{"formula": "amorphous SiO2 with 4.1 OH/nm²", "case": "inhibitor layer of hexamethyldisilazane (bound by SiMe3(NHSiMe3) + H* → SiC3H9* + SiC3H11N), in-plane cell area 1.45 nm²", "xc": "optB88-vdW//r2SCAN+rVV10", "remark": "r2SCAN+rVV10 missed its lab check on layers' densities and losses; one patch of a glass that a learned potential made; the slab has a lower form", "saturation coverage θ_sat (filled until no sites remain or further molecules gain over 0.5 eV less than the first) [molecules per nm²]": 2.8}
{"formula": "unsupported (101) nanosheet comprising 8 cationic layers of orthorhombic Pca21-Hf0.5Zr0.5O2", "case": "alternating hafnium and zirconium planes, polar direction c, 1 by 2 cell of area 74 Å² in which the positive face gains 1 OH⁻ and the negative face gains 1 H⁺", "xc": "LDA on r2SCAN+rVV10 geometries", "remark": "not checked against measurements; sensitive to the arrangement of H", "ΔE_vac (P+ surface minus P− surface) [eV]": -0.60}
{"formula": "YAuIn", "sg": "P-62m, #189", "case": "r2SCAN-relaxed structure", "xc": "hybrid DFT (HSE06)", "ρ₀λ product along a (constant mean free path approximation) [×10⁻¹⁶ Ω m²]": 66.5, "resistivity–mean free path product for transport along c, constant-λ approximation [×10⁻¹⁶ Ω m²]": 10.6, "product of bulk resistivity and electron mean free path ρ_0λ (constant λ, conductivity averaged over directions) [×10⁻¹⁶ Ω m²]": 24.2}
{"formula": "one Pt atom on free-standing monolayer h-BN with a 21.8° tilt boundary of pentagons and heptagons, with N-N bonds", "xc": "rev-vdW-DF2 on r2SCAN+rVV10 geometries", "remark": "not checked against measurements", "activation energy for passing through the sheet from above, starting from the landing site [eV]": 2.18, "out-of-plane diffusion barrier across the sheet from the bottom side, from the landing site [eV]": 2.18}
{"formula": "cyclo[CCHCHCHCHCH] adsorbed on Al-terminated RuAl(100) precovered with 7.4 Al per nm²", "case": "slab cell with a surface area of 1.07 nm²", "xc": "rev-vdW-DF2", "q_Bader(ads) [e]": -0.85, "work function shift upon adsorption [eV]": 0.03, "harmonic ν_max of the adsorbate [cm^-1]": 3089}
{"formula": "an isolated pair of neutral F and Ca atoms", "case": "lowest electronic state found, head-on collision, by centre-of-mass energy", "xc": "scalar-relativistic CCSD(T)", "remark": "not checked against measurements", "closest-approach distance at 1 eV [Å]": 1.402, "closest-approach distance at 3 eV [Å]": 1.349, "closest-approach distance at 10 eV [Å]": 1.217, "closest-approach distance at 30 eV [Å]": 1.010, "closest-approach distance at 100 eV [Å]": 0.767, "closest-approach distance at 300 eV [Å]": 0.575}
{"formula": "amorphous TiO2 with 4.1 OH per nm²", "case": "tetrakis(dimethylamido)titanium adsorbed on a full inhibitor layer of bis(dimethylamino)dimethylsilane (bound by SiMe2(NMe2)2 + H* → SiC4H12N* + C2H7N; 2.0 per nm²), less one molecule per cell,, 1.46 nm² cell", "xc": "transition-state theory on HSE06-D3(BJ)//r2SCAN+rVV10", "remark": "not checked against measurements; one patch of a glass that a learned potential made; with estimated vibrations", "Arrhenius desorption activation energy of the intact molecule at 250 °C [eV]": 1.43, "log10 of the molecular desorption rate constant in s⁻¹ at 150 °C": 7.3, "log10 of the molecular desorption rate constant in s⁻¹ at 250 °C": 10.6, "log10 of the molecular desorption rate constant in s⁻¹ at 350 °C": 12.8}
{"formula": "aqueous-phase reaction of H3PO4 with Ge(OH)2(SiH3)2 to form P(O)(OH)2(OGe(OH)2(SiH3)) and SiH4", "case": "solutes in molecular (undissociated) form, 1 M in pure water, implicit solvation only", "xc": "ωB97M-V/C-PCM//B3LYP-D4", "remark": "checked against only a few measurements", "ΔG_rxn at 25 °C [kJ mol⁻¹]": -52.2}
{"formula": "cubic BAs", "sg": "F-43m", "case": "interstitial Na, charge +1", "xc": "hybrid DFT (HSE06)", "isotropic on-site force constant of Na [eV/Å²]": 16.3}
{"formula": "one Cl atom on free-standing graphene with a single C vacancy", "case": "where it lands", "xc": "r2SCAN+rVV10", "distance from the midplane of the sheet [Å]": 2.05, "Cl Bader charge [e]": -0.18, "magnetic moment in the PAW sphere of Cl [μB]": 0.00, "shortest guest–sheet Cl–C distance [Å]": 1.72, "maximum atomic displacement in the sheet [Å]": 1.05, "total spin moment M_s [μB]": 1}
{"formula": "clean Cu(111) single-crystal surface", "case": "ordered monolayer of the alkyne C8H6 (R-C≡CH → RCC* + ½ H2, R = phenyl), coverage 5.21 molecules nm⁻², 2 per surface cell", "xc": "rev-vdW-DF2", "remark": "this kind of calculation missed its lab check", "monolayer thickness (top atom of the uncoated surface to top atom of the molecules, excluding H) [Å]": 6.3}
{"formula": "a-In–Ga–Zn–O with cation ratio In:Ga:Zn = 3:1:2", "case": "O atom (bonded to 3 In and 1 Zn; 3.12 Å from the defect) at interstitial H (charge -1; as a hydroxyl; nearest metals Zn at 2.3 Å, Ga at 2.4 Å, Zn at 2.7 Å, In at 2.8 Å and Ga at 2.8 Å)", "xc": "DFT (r2SCAN)", "remark": "not checked against measurements; a learned potential made the glass; it may ionize in a larger cell; metals trap two of the electrons, and in HSE06 such forms are almost never as stable as charge +1; includes a lasting rearrangement of the glass; without the cell's charged background, about 0.2 eV higher per unit of positive charge; with the core hole its sign may differ", "initial-state O 1s core-level shift (CLS) from the mean O binding energy in the defect-free film [eV]": 0.24, "O 1s binding energy shift without final-state effects, relative to the same atom in the absence of the defect [eV]": 0.18}
{"formula": "H:In0.5Ga0.5P(001)-2×2", "case": "reaction Ga(CH3)3(g) + H* → Ga(CH3)2* + CH4(g) (exchange with a surface group; the molecule's C atom bonds to the surface group's H atom, and the rest of the molecule stays on the surface) at a surface P atom, one H per dimer, 1.28 nm² cell", "xc": "r2SCAN+rVV10", "remark": "one random arrangement of the alloy", "change in activation energy on including ZPE, with the adsorbed state as the initial state [eV]": -0.07, "ΔZPE of the transition state relative to the separated reactants [eV]": -0.02, "change in zero-point energy on adsorption, before reaction [eV]": 0.04, "zero-point correction to ΔE_rxn, from the separated reactants to the separated products [eV]": 0.06}
{"formula": "β-silicon nitride", "case": "Os_Si, charge-state-specific ground-state geometry", "xc": "hybrid DFT (HSE06)", "remark": "the supercell may bias an open shell's anisotropy; not checked against measurements", "change in formation energy per unit tensile biaxial strain in the (001) plane for charge state +1 with the Fermi level at the valence band maximum [meV/%]": -120, "strain sensitivity of the defect formation energy under [100] uniaxial tensile stress, signed minimum over orientations (q = +1, Fermi level at VBM) [meV/%]": -81, "max ∂E_form/∂ε for [100] uniaxial stress, tension positive, maximum taken over orientations, charge state q = +1, ε_F = VBM [meV/%]": 22}
{"formula": "solid-state SiH4", "case": "molecular crystal, space group P212121, 4 formula units per primitive cell, hypothetical packing copied from the Ge analogue", "xc": "rev-vdW-DF2", "remark": "the crystal has an imaginary mode", "ρ [g cm⁻³]": 0.815, "smallest lattice constant [Å]": 4.523, "second-largest lattice constant [Å]": 7.209, "lattice constant along the longest cell axis [Å]": 8.024}
{"formula": "unsupported (101) nanosheet comprising 8 cationic layers of orthorhombic Pca21-ZrO2", "case": "c as the polar axis, uptake of 1 NH3 per surface in a 37 Å² cell", "xc": "r2SCAN+rVV10", "remark": "not checked against measurements; it may have no barrier to the lower form; only metastable", "⟨q_Bader⟩ of cations in cation layer 7 (numbered from the surface that P points to) [e]": 2.68, "⟨q_Bader⟩ of cations in cation layer 8 (numbered from the surface that P points to) [e]": 2.63}